* Hf<sub>2</sub>B (I4/mcm, tetragonal): r2SCAN volume 15.8 Å³/atom
* Ca<sub>7</sub>La<sub>2</sub>TbYO<sub>9</sub> (Cmmm, orthorhombic): r2SCAN0 formation energy -2.85 eV/atom
* SnMn2YSi (I4mm): r2SCAN shear modulus 51 GPa, Young's modulus 124 GPa
* TiTaNb<sub>2</sub>C<sub>4</sub> (R-3m, rhombohedral): r2SCAN formation energy -0.75 eV/atom
* Y<sub>2</sub>Co<sub>3</sub>Zn<sub>14</sub> (R-3m, rhombohedral): r2SCAN bulk modulus 103 GPa
* Sc<sub>3</sub>Rh<sub>4</sub>TiTe<sub>4</sub> (P-43m, cubic): r2SCAN formation energy -1.05 eV/atom
* CrAgGe<sub>2</sub> (Pbcm, orthorhombic): r2SCAN (remark: the magnetic order is undecided) magnetic moment 0.00 μB/atom
* Ca<sub>2</sub>NiMoO<sub>6</sub> (R3, rhombohedral): r2SCAN+U calculated band gap 2.37 eV
* Ba<sub>2</sub>NiAlN<sub>3</sub> (P2<sub>1</sub>/c, monoclinic): r2SCAN volume 18.3 Å³/atom
* ScZrMn<sub>3</sub>Co (Cm, monoclinic): r2SCAN (remark: the magnetic order is undecided) largest atomic moment 3.13 μB, magnetisation 0.30 T, size of the spin polarisation at Fermi level 7 %, lead of parallel spins over the best other order -31 meV per magnetic atom
* HfSnMoTe<sub>6</sub> (P1, triclinic): r2SCAN+rVV10 density 7.28 g/cm³, energy above competing phases 56 meV/atom, cohesive energy 3.90 eV/atom, states at Fermi level 0.21 per eV per atom
* In<sub>7</sub>Ge<sub>3</sub> (I4/mmm, tetragonal): r2SCAN formation energy 0.15 eV/atom
* BaSr2Tc2O7 (I4/mmm): HSE06 calculated band gap 2.98 eV
* Mn<sub>5</sub>CrO<sub>6</sub> (P4<sub>2</sub>/mmc, tetragonal): r2SCAN+U magnetic moment 0.00 μB/atom
* ZrTiWMn<sub>3</sub> (P6<sub>3</sub>mc, hexagonal): r2SCAN volume 15.6 Å³/atom
* Ra<sub>4</sub>Bi<sub>2</sub>O<sub>9</sub>(01-2) slab (P-1, triclinic): r2SCAN (remark: perhaps lowered by a distortion) surface energy 0.75 J/m2